DFT results

According to WC, tetragonal ThSiSe (I4/mmm, tetragonal) (applied [110]–[001] shear of +4.5%) has a DOS near EF (about ±0.2 eV) of 0.170 states/eV per atom.
At the PBEsol level, Pd3Au (I4/mmm) (at 2 GPa) (remark: without LO-TO splitting) shows a highest phonon wavenumber at q = 0 (without LO–TO splitting) of 217 cm^-1.
According to r²SCAN, NbRuNiAl (I-4m2) (remark: without LO-TO splitting) has a highest phonon wavenumber at q = 0 (without LO–TO splitting) of 339 cm^-1.
At the PBEsol level, rhombohedral LaLiSe2 (R-3m, rhombohedral) shows an elastic constant C13 of 25.36 GPa, an elastic constant C33 of 52.16 GPa, an elastic constant C44 of 17.96 GPa, a Voigt-Reuss-Hill Poisson ratio ν_VRH of 0.281, a longitudinal sound speed in the polycrystalline material of 3.691 km s⁻¹ and an aggregate shear-wave velocity VS of 2.038 km s⁻¹.
According to GFN1-xTB (tight binding), Sn3Ge2Si (P3m1) has a bulk modulus K of 66 GPa.
At the r²SCAN level, rhombohedral NiLaSi2 (R3m, rhombohedral) shows a formation energy of -0.69 eV per atom.
At the PBEsol+SOC level, MgHfAuZn (F-43m) shows a softest optical mode frequency at q = 0 (negative if unstable) of 99.01 cm^-1.
According to MACE-MPA-0 (machine-learned potential), cubic Ni4PdMn (F-43m, cubic) has a G_Hill of 71.07 GPa, a polycrystalline Young's modulus (Hill) of 186.3 GPa, an elastic constant C11 of 247.1 GPa, an elastic constant C12 of 122.5 GPa, an elastic constant C44 of 77.63 GPa and a Voigt-Reuss-Hill Poisson ratio ν_VRH of 0.311.
At the PET-OMat-S (machine-learned potential) level, ZrCoNiZn (F-43m) (+1% uniaxial strain along [111], other dimensions held) shows a strain energy per atom of 0.997 meV atom⁻¹ and a longitudinal stress in uniaxial tension (+) or compression (−) of 2.218 GPa.
At the HSE06 level, D022 VNi3 (I4/mmm) shows a softest optical mode frequency at q = 0 (negative if unstable) of 200.4 cm^-1.
At the MACE-MPA-0+D3(BJ) (machine-learned potential) level, monoclinic As2Se3 (P21/c, monoclinic) (uniaxial [001] strain of -2%) (remark: doubtful: it relaxed to a cell whose proportions differ from the given one's by over 8%) shows a strain energy per atom of 2.098 meV atom⁻¹ and a longitudinal stress in uniaxial tension (+) or compression (−) of -1.291 GPa.
At the HSE06 level, Cs2Na3LiF6 (C2) (remark: doubtful) shows a harmonic mean of the directional hole effective masses of 2.021 m_0.
According to PET-OMat-S (machine-learned potential), tetragonal NiFe5 (P4/mmm, tetragonal) (uniaxial [001] strain of +3%) (remark: not the ground state) has a strain energy per atom of 6.087 meV atom⁻¹ and a longitudinal stress in uniaxial tension (+) or compression (−) of 6.022 GPa.
At the r2SCAN+D3(BJ) level, LaFBr2 (P63/mmc) shows a volume of 26.9 Å³ per atom.
According to PET-OMat-S (machine-learned potential), tetragonal IrBa2O4 (I4/mmm, tetragonal) (applied [100]–[001] shear of +3.6%) (remark: without LO-TO splitting) has a highest phonon wavenumber at q = 0 (without LO–TO splitting) of 526 cm^-1.
According to PBEsol, orthorhombic ordered K0.5Na0.5CaIBr2 (Amm2, orthorhombic) has a softest optical mode frequency at q = 0 (negative if unstable) of 32.46 cm^-1, a mean clamped-ion dielectric constant of 3.405 and a long-wavelength index of refraction (isotropic average) of 1.845.
At the PBEsol level, rhombohedral BaSbO3 (R-3, rhombohedral) shows a formation energy of -2.10 eV per atom.
According to PBEsol, HfTi2WN4 (Pmm2) has an elastic Debye temperature θD of 629.1 K.
According to MACE-MPA-0 (machine-learned potential), hexagonal ordered SrAg3Al0.5Ga1.5 (P-6m2, hexagonal) has a formation energy of -0.25 eV per atom.
According to HSEsol, tetragonal LiCaSr (P4/nmm, tetragonal) has a softest optical mode frequency at q = 0 (negative if unstable) of 62.60 cm^-1.
At the HSE12 level, NaC2S2 (C2/m) shows a computed VBM–CBM gap of 2.15 eV.
According to LDA, SiGeS4 (I41/a) (remark: without LO-TO splitting) has a highest phonon wavenumber at q = 0 (without LO–TO splitting) of 599 cm^-1.
According to PBEsol, tetragonal AgLiB2S4 (I-4, tetragonal) has a computed VBM–CBM gap of 1.87 eV.
According to PBEsol, rhombohedral ordered Sc0.4In0.2Al0.4N (R-3m, rhombohedral) (at 4 GPa) has a volume of 10.1 Å³ per atom.
According to PET-MAD-S 1.6 (machine-learned potential), rhombohedral Sn2GePb2 (R-3m, rhombohedral) (remark: without LO-TO splitting) has a highest phonon wavenumber at q = 0 (without LO–TO splitting) of 201 cm^-1.
At the SevenNet-l3i5 (machine-learned potential) level, rhombohedral HgCaSe2 (R-3m, rhombohedral) shows a volume of 25.9 Å³ per atom.
At the MS-PBEl level, 1T-MnSe2 (P-3m1, trigonal) (ε_biax = +2.25% in the (0001) plane, all other strains zero) shows a DOS near EF (about ±0.2 eV) of 0.227 states/eV per atom, a ⟨vF⟩ of 4.107 10⁵ m/s, a spin polarization P close to the Fermi level of 79.76 % and a maximum spin magnetic moment on a single atom of 3.355 μ_B. As measured, unstrained MnSe2 (pyrite, Pa-3) has an ordered moment of 5 μB (for Mn).
According to PBEsol on HSE06 bands+SOC, cubic BAs (F-43m) (+1.12% shear strain between [110] and [001]) has an isotropically averaged electron mobility μe at 300 K of 1435 cm²/(V s) and a hole mobility at 300 K averaged over x, y and z of 3273 cm²/(V s).
According to PBEsol, cubic Cu3CrTe4 (P-43m, cubic) has a magnetic moment of 0.12 μB/atom.
At the r²SCAN level, Mo2Co2PtNi (P4/mmm) (on the lattice of Fe2Co2PtNi) shows a softest optical mode frequency at q = 0 (negative if unstable) of 106.8 cm^-1.
At the LDA (VWN) level, tetragonal Cd4SnSe5 (I-4, tetragonal) shows a computed VBM–CBM gap of 1.19 eV.
At the HSE12s level, hexagonal MoN (P63/mmc, hexagonal) (uniaxial [0001] strain of +0.5%) shows a softest optical mode frequency at q = 0 (negative if unstable) of 126.2 cm^-1.